Simulation summary

YNb2Ru3 (P4/mmm, no. 123) by DFT-PBEsol → lowest optical phonon at the zone centre (negative if imaginary) 75.18 cm⁻¹
Fe4CoPd2Ni (P4mm, no. 99) by EAM (force field) (remark: doubtful: it relaxed to a cell whose proportions differ from the given one's by over 8%) → lowest optical phonon at the zone centre (negative if imaginary) 79.36 cm⁻¹
MgScCuZn (F-43m) by PET-OMat-S (machine-learned potential) → lowest optical phonon at the zone centre (negative if imaginary) 103.7 cm⁻¹
CaMg4La5 (P4/mmm, no. 123) by PET-OMat-S (machine-learned potential) → lowest optical phonon at the zone centre (negative if imaginary) 36.28 cm⁻¹
TiVSn (I4/mmm, no. 139) by PET-MAD-S 1.6 (machine-learned potential) → lowest optical phonon at the zone centre (negative if imaginary) 89.59 cm⁻¹
Ga4NP2Sb (P3m1, no. 156) by DFT-PBEsol → lowest optical phonon at the zone centre (negative if imaginary) 42.02 cm⁻¹
Ti5AlPb2 (I4/mcm, no. 140) by EAM (force field) (remark: doubtful: it relaxed to a cell whose proportions differ from the given one's by over 8%) → lowest optical phonon at the zone centre (negative if imaginary) -62.01 cm⁻¹
TaAl6 (I4/mmm, no. 139) by DFT-PBEsol → lowest optical phonon at the zone centre (negative if imaginary) 54.37 cm⁻¹
CrNi5Zn4 (P4/mmm, no. 123) by MACE-MPA-0 (machine-learned potential) → lowest optical phonon at the zone centre (negative if imaginary) 66.11 cm⁻¹
W6Ni7 (R-3m) by SevenNet-0 (machine-learned potential) → lowest optical phonon at the zone centre (negative if imaginary) 64.73 cm⁻¹
Hf3Mo2Pd (Cmmm, no. 65) by DFT-PBEsol → lowest optical phonon at the zone centre (negative if imaginary) 86.16 cm⁻¹
Ni5SnSe2 (I4/mmm, no. 139) by DFT (LDA) → lowest optical phonon at the zone centre (negative if imaginary) 79.40 cm⁻¹
RuIrCo4 (Amm2, no. 38) by SevenNet-0 (machine-learned potential) → lowest optical phonon at the zone centre (negative if imaginary) 57.00 cm⁻¹
HgZn2Te3 (P3m1, no. 156) by PET-OMat-S (machine-learned potential) → lowest optical phonon at the zone centre (negative if imaginary) 25.61 cm⁻¹
V3Ni2 (I4/mmm, no. 139) by MACE-MPA-0 (machine-learned potential) → lowest optical phonon at the zone centre (negative if imaginary) 102.8 cm⁻¹
La3Pt2NiIn3 (P-62m) by PET-OMat-S (machine-learned potential) → lowest optical phonon at the zone centre (negative if imaginary) 65.49 cm⁻¹
FeAs4 (C2/m, no. 12) by DFT-PBEsol → lowest optical phonon at the zone centre (negative if imaginary) 111.2 cm⁻¹
MgFeF4 (C2/c, no. 15) by PET-OMat-S (machine-learned potential) → lowest optical phonon at the zone centre (negative if imaginary) 127.8 cm⁻¹
MgPtAgGa (F-43m, no. 216) by DFT-PBEsol → lowest optical phonon at the zone centre (negative if imaginary) 88.03 cm⁻¹
CoPtSi (F-43m, no. 216) by MACE-MPA-0 (machine-learned potential) → lowest optical phonon at the zone centre (negative if imaginary) 206.7 cm⁻¹
MgScCu2 (Fm-3m, no. 225) by PET-OMat-S (machine-learned potential) → lowest optical phonon at the zone centre (negative if imaginary) 96.29 cm⁻¹
Mn2FeSn (F-43m, no. 216) by DFT-PBEsol (remark: doubtful) → lowest optical phonon at the zone centre (negative if imaginary) 200.2 cm⁻¹
Ir3Ga2Al (P4/mmm, no. 123) by PET-MAD-S 1.6 (machine-learned potential) → lowest optical phonon at the zone centre (negative if imaginary) 68.27 cm⁻¹
CdSnS2 (P63mc, no. 186) by PET-MAD-S 1.6 (machine-learned potential) → lowest optical phonon at the zone centre (negative if imaginary) 19.85 cm⁻¹
W2Mo13 (P-1, no. 2) by DFT-PBEsol → lowest optical phonon at the zone centre (negative if imaginary) 134.4 cm⁻¹
ZrPt6Zn5 (Cmmm, no. 65) by PET-OMAD-S (machine-learned potential) → lowest optical phonon at the zone centre (negative if imaginary) 70.46 cm⁻¹
CaAg2SiSe4 (I222, no. 23) by SevenNet-0 (machine-learned potential) → lowest optical phonon at the zone centre (negative if imaginary) 33.89 cm⁻¹
PtAuGa2 (Pmc21, no. 26) by SevenNet-0 (machine-learned potential) (remark: doubtful: it relaxed to a cell whose proportions differ from the given one's by over 8%) → lowest optical phonon at the zone centre (negative if imaginary) 31.80 cm⁻¹
BaSiSe3 (C2/m, no. 12) by DFT-PBEsol → lowest optical phonon at the zone centre (negative if imaginary) 33.42 cm⁻¹
FeAuSb4 (P21/c, no. 14) by DFT-r2SCAN → lowest optical phonon at the zone centre (negative if imaginary) 55.42 cm⁻¹
AgInZrTe3 (P21/m, no. 11) by DFT-PBEsol → lowest optical phonon at the zone centre (negative if imaginary) 32.36 cm⁻¹
Mn5Rh (P-62m) by SevenNet-0 (machine-learned potential) → lowest optical phonon at the zone centre (negative if imaginary) 128.0 cm⁻¹